Computed values

4H-SiC(000-1) with a single fluorine atom chemisorbed on each first-layer C atom, etch step (*Si)3CF + HF(g) → (*Si)2CHF + *SiF (HF breaking the C-Si back bond), 0.98 nm² surface cell by r2SCAN+rVV10 (remark: on the hexagonally stacked one of this polytype's two terraces; other bonds change too) → calculated gap of the thin slab with its surface states (at the transition state) 2.25 eV
gas-phase ligand exchange PtH2(CH3)Cp + BH3 → PtH3Cp + BH2CH3 by PBE0-D3(BJ)//ωB97X-D3(BJ) (remark: not checked against measurements) → reaction enthalpy at 298 K -85.9 kJ/mol
added Co atom in a-Si₄O₅N₂, +1 charge state, Fermi level at the middle of the gap, averaged over supercells using the most stable site in each by DFT-r2SCAN (remark: not checked against measurements; a learned potential made the glass) → solution energy (against bulk Co) 1.92 eV, solution energy (against a free Co atom) -2.70 eV
monoclinic HfO2 [P21/c], In on Hf's site next to interstitial H, charge +1, spin 1/2, about C1 symmetry, nucleus: Hf with 7 O at 2.05 to 2.27 Å, 2.11 Å from the atom with the most spin by PBEsol on HSE06 geometries → net spin on the atom (in its Voronoi cell) -0.006 electrons
bond-breaking step HCOOH* → HCOO* + hydrogen adatom on molybdenum (321) with a preadsorbed N(CH₃)₂ density of 3.6 nm⁻², surface cell area 1.11 nm² by RPBE//rev-vdW-DF2 (remark: not checked against measurements) → reaction energy (each species adsorbed separately) -1.39 eV
wurtzite AlN [P63mc], Si on Al's site next to Ti on Al's site, charge +1, spin 1/2, about C1 symmetry, nucleus: N with 3 Al at 1.87 to 1.88 Å and 1 Ti at 2.06 Å, 2.06 Å from the atom with the most spin by PBEsol on HSE06 geometries → isotropic ¹⁴N hyperfine coupling a -3.23 MHz, axial ¹⁴N hyperfine coupling b (A∥ = a + 2b) 1.29 MHz, quadrupole coupling eQVzz/h of ¹⁴N 0.39 MHz, net spin on the atom (in its Voronoi cell) 0.032 electrons
amorphous SiO2 on amorphous InGaZnO4, added F atom (bonded to 1 Si at 1.61 Å; 0.4 Å into the amorphous InGaZnO4 from the interface) at an O vacancy with added H and F (charge +2; 0.3 Å into the amorphous InGaZnO4 from the interface) in a stack by r2SCAN ΔSCF on HSE06 geometries (remark: atoms' shifts narrowly missed their lab check; one small model of the interface; includes a wider rearrangement of the stack) → core-level F 1s binding energy (from the valence band maximum of amorphous InGaZnO4, calibrated to one measured line) 685.26 eV
amorphous Ga-Zn oxide (Ga:Zn = 1:1), Ga atom (bonded to 5 O; 3.64 Å from the defect) at interstitial H (charge -1; as H on metal; nearest metals Zn at 1.6 Å, Zn at 1.8 Å, Ga at 2.8 Å, Zn at 2.9 Å and Zn at 2.9 Å) by HSE06 on r2SCAN geometries (remark: such values missed their lab check; a learned potential made the glass; usually not the lowest form at this charge) → quadrupole coupling C_Q of ⁷¹Ga 15.8 MHz
BBr₃ + SiF₂ → BBr₂SiBrF₂ (insertion, gas phase) by transition-state theory with Eckart tunneling on ωB97M-V//ωB97X-D3(BJ) (remark: this method missed its lab check on rates; may be far slower at low pressure) → log10 of the rate constant in cm³ molecule⁻¹ s⁻¹ (100 °C, high-pressure limit) -15.8, log10 of the rate constant in cm³ molecule⁻¹ s⁻¹ (200 °C, high-pressure limit) -15.4, log10 of the rate constant in cm³ molecule⁻¹ s⁻¹ (300 °C, high-pressure limit) -15.2, log10 of the rate constant in cm³ molecule⁻¹ s⁻¹ (400 °C, high-pressure limit) -15.0
a Si dangling bond (backed by two Si and one O) with added H near the interface of Hf0.5Zr0.5O2/SiO2 on Si(001), 0.6 Å into the Si from interface 1, the upper (001) face of Si against SiO2 by DFT-r2SCAN (remark: one site in one model; shallow levels aren't counted; a lower structure may be missing) → stable charge across the gap of Si 0.00 e
amorphous oxide of In and Ga in the atomic ratio 1:1, O atom (neighbours Ga at 1.90 Å (which has 3 O), In at 2.10 Å (6 O), In at 2.17 Å (6 O); 2.13 Å from the defect) at an O vacancy (charge 0; the missing O was bonded to 1 In and 2 Ga; nearest metals Ga at 1.5 Å, Ga at 1.7 Å, In at 2.3 Å, In at 3.5 Å and In at 3.6 Å), 1 eV smearing, energy calibration from the experimental ZnO peak position by r2SCAN with a full core hole (remark: not checked against measurements; a learned potential made the glass) → peak cross-section of the O K-edge absorption (1st of 4 peaks) 0.78 Mb, peak cross-section of the O K-edge absorption (2nd of 4 peaks) 0.73 Mb, peak cross-section of the O K-edge absorption (3rd of 4 peaks) 0.81 Mb, peak cross-section of the O K-edge absorption (4th of 4 peaks) 0.34 Mb
amorphous oxide of Ga and Zn in the atomic ratio 2:1, O atom (bonded to 3 Ga; 3.13 Å from the defect) at interstitial H (charge +1; as a hydroxyl; nearest metals Ga at 2.2 Å, Ga at 2.4 Å, Ga at 2.6 Å, Ga at 3.1 Å and Zn at 3.3 Å) by DFT-r2SCAN (remark: not checked against measurements; a learned potential made the glass; without the cell's charged background, about 0.2 eV higher per unit of positive charge; with the core hole its sign may differ) → initial-state O 1s binding-energy shift (relative to its element's mean in the defect-free film) 0.02 eV, initial-state O 1s binding-energy shift (relative to the same atom without the defect) -0.01 eV
amorphous 1:3:6 indium-gallium-zinc oxide, Zn atom (bonded to 4 O; 3.47 Å from the defect) at interstitial H (charge -1; as a hydroxyl; nearest metals Ga at 2.5 Å, Zn at 2.7 Å, Ga at 2.8 Å, Zn at 2.9 Å and In at 2.9 Å) by DFT-r2SCAN (remark: such values missed their lab check; a learned potential made the glass; metals trap two of the electrons, and in HSE06 such forms are almost never as stable as charge +1; includes a lasting rearrangement of the glass) → quadrupole coupling C_Q of ⁶⁷Zn 18.7 MHz, field-gradient asymmetry η 0.64
lone rhenium atom on a free-standing one-layer 1T-PtSe₂ membrane with two Se vacancies, one in each face and as near each other as possible, at its adsorption site by r2SCAN+rVV10 → Bader charge of Re 0.68 e, Hirshfeld moment of Re 2.82 μB, net spin moment 3 μB, shortest Re-Pt distance 2.48 Å
the aqueous cleavage of the Ge-O bond of Ge(OGeH3)(OH)2-OGeH3 (a cluster model of GeO2) by HF2⁻, 3 further explicit waters, etchant at 1 mol/L, associative path by ωB97M-V/C-PCM//B3LYP-D4 (remark: this method missed its lab check) → Gibbs energy of the reactant complex relative to the separated reactants (25 °C) 18.7 kJ/mol, Gibbs energy of the first transition state relative to the separated reactants (Ge-F forms, 25 °C) 26.4 kJ/mol, Gibbs energy of the first intermediate relative to the separated reactants (adduct, 25 °C) 3.3 kJ/mol, Gibbs energy of the second transition state relative to the separated reactants (H transfer, 25 °C) 19.8 kJ/mol, Gibbs energy of the second intermediate relative to the separated reactants (adduct, 25 °C) 12.1 kJ/mol, Gibbs energy of the third transition state relative to the separated reactants (Ge-O breaks, 25 °C) 27.9 kJ/mol
cubic platinum [Fm-3m], solute element Co at the (111)-oriented free surface, Co adsorbed at a terrace fcc site, one atom every 8.3 Å along the step direction, unreconstructed stepped (332) surface with 12.8 Å wide terraces separated by close-packed, {111}-microfaceted B steps by DFT-PBEsol → magnetic moment of Co 2.1 μB